Nb3Ir4Zn [P4/mmm] by PBEsol -> density of states within about 0.2 eV of the Fermi level 0.787 states/eV per atom, shear modulus (Hill average) 105.1 GPa, Young's modulus (Hill average) 278.3 GPa, elastic constant C11 407.8 GPa, elastic constant C12 156.1 GPa, elastic constant C13 219.0 GPa
Ca5Ga [P4/mmm], (110)-oriented surface, 7.9 Å thin film by vdW-DF3-opt2 -> density of states within about 0.2 eV of the Fermi level 1.125 states/eV per atom
RbO2F2 [C2/m], (100)-oriented surface, 13.3 Å thin film by LDA -> density of states within about 0.2 eV of the Fermi level 0.245 states/eV per atom
VWRu [P4/nmm], (100)-oriented surface, 4.5 Å thin film by LDA+SOC -> density of states within about 0.2 eV of the Fermi level 0.961 states/eV per atom, largest spin moment on one atom 0.514 μB, largest orbital moment on one atom, in size 0.013 μB
MgSc2Ir [P4/mmm], (110) surface, 17.6 Å film by HSE03 (remark: doubtful) -> density of states within about 0.2 eV of the Fermi level 0.492 states/eV per atom
HfCoNiIn [F-43m], (110) surface, 6.6 Å film by HSE06 -> density of states within about 0.2 eV of the Fermi level 0.265 states/eV per atom, spin polarisation near the Fermi level 10.93 %, largest spin moment on one atom 1.708 μB
TiPd3 [I4/mmm], (100) surface, 3.9 Å film by HSEsol -> density of states within about 0.2 eV of the Fermi level 0.544 states/eV per atom
Y2CuTe [Cmcm], (110)-oriented surface, 7.9 Å thin film by HSE06 -> density of states within about 0.2 eV of the Fermi level 0.766 states/eV per atom
orthorhombic RuB2, (100)-oriented surface, 4.3 Å thin film by r2SCAN -> density of states within about 0.2 eV of the Fermi level 0.362 states/eV per atom
Nb3Rh [Fm-3m] by r2SCAN+SOC -> density of states within about 0.2 eV of the Fermi level 0.600 states/eV per atom, mean Fermi velocity 3.827 10⁵ m/s
Sr4S3 [R-3m], (10-11)-oriented surface, 10.9 Å thin film by HSE06 -> density of states within about 0.2 eV of the Fermi level 0.226 states/eV per atom
ordered SnSSe0.5Te0.5 [Pm], 2D sheet, 2-layer stack by rev-vdW-DF2 -> density of states within about 0.2 eV of the Fermi level 0.230 states/eV per atom
Ir2ZnAl [Fm-3m], (110)-oriented surface, 10.6 Å thin film by HISS+SOC (remark: doubtful) -> density of states within about 0.2 eV of the Fermi level 0.281 states/eV per atom
epsilon′-FeH, (11-20)-oriented surface, 6.5 Å thin film by HISS -> density of states within about 0.2 eV of the Fermi level 0.128 states/eV per atom, spin polarisation near the Fermi level -25.92 %, largest spin moment on one atom 2.884 μB
Nb2Ru3In [P4/mmm], (110)-oriented surface, 9.0 Å thin film by WC -> density of states within about 0.2 eV of the Fermi level 0.556 states/eV per atom
VPd5 [Cmmm] by LDA -> density of states within about 0.2 eV of the Fermi level 1.054 states/eV per atom, spin polarisation near the Fermi level 36.24 %, largest spin moment on one atom 0.849 μB
Hf8Sn [I4/mmm], (110)-oriented surface, 13.4 Å thin film by r2SCAN -> density of states within about 0.2 eV of the Fermi level 1.427 states/eV per atom
Pt2Cu [P6_3/mmc] by r2SCAN+D3(BJ)-ATM -> density of states within about 0.2 eV of the Fermi level 0.843 states/eV per atom
BaAuSn [P6_3/mmc] by HSE06 -> density of states within about 0.2 eV of the Fermi level 0.855 states/eV per atom
VMoN [P4/nmm], (100) surface, 4.3 Å film by PBEsol -> density of states within about 0.2 eV of the Fermi level 1.038 states/eV per atom
CaLaAuZn [F-43m], (110)-oriented surface, 7.7 Å thin film by HISS+SOC -> density of states within about 0.2 eV of the Fermi level 0.708 states/eV per atom
MgRh3In2 [Cmmm], (010) surface, 13.4 Å film by v2-sregTM -> density of states within about 0.2 eV of the Fermi level 0.440 states/eV per atom
Ca2ZnGa6 [C2/m], (110)-oriented surface, 5.0 Å thin film by PBEsol (remark: doubtful) -> density of states within about 0.2 eV of the Fermi level 0.410 states/eV per atom
KPrS2 [R-3m] by PBEsol (remark: doubtful) -> density of states within about 0.2 eV of the Fermi level 1.592 states/eV per atom
Nb3N2 [R-3c], (10-11)-oriented surface, 4.3 Å thin film by HISS -> density of states within about 0.2 eV of the Fermi level 0.183 states/eV per atom
Ru2Co5 [R-3m], (0001)-oriented surface, 14.2 Å thin film by r2SCAN+rVV10 -> density of states within about 0.2 eV of the Fermi level 0.970 states/eV per atom, spin polarisation near the Fermi level -17.67 %, largest spin moment on one atom 2.041 μB
Rh3Pt [P6_3/mmc], (0001)-oriented surface, 6.6 Å thin film by r2SCAN -> density of states within about 0.2 eV of the Fermi level 1.803 states/eV per atom
PtNi2Cu3 [Cm] by HSE03 (remark: doubtful: a missing or small moment may come from starting with too little spin, or none) -> density of states within about 0.2 eV of the Fermi level 0.499 states/eV per atom
MoCoGe [Pnma], (001) surface, 13.9 Å film by PBEsol -> density of states within about 0.2 eV of the Fermi level 0.925 states/eV per atom
Ca2Cu2Si [C2/c], (010) surface, 11.0 Å film by vdW-DF2 -> density of states within about 0.2 eV of the Fermi level 0.473 states/eV per atom
Ag5Sn, (010) film, about 9 Å thick ({110} on the underlying cubic axes) by PBEsol -> density of states within about 0.2 eV of the Fermi level 0.259 states/eV per atom
FePt5Zn4 [P4/mmm], (110)-oriented surface, 6.0 Å thin film by HISS (remark: doubtful) -> density of states within about 0.2 eV of the Fermi level 0.153 states/eV per atom, spin polarisation near the Fermi level -2.93 %